formula  symmetry  method  computed smallest direct gap [eV]  hole effective mass (harmonic mean over directions) [m0]
Ga$_3$Al$_2$P$_3$Sb$_2$  Imm2  HISS  1.197  0.264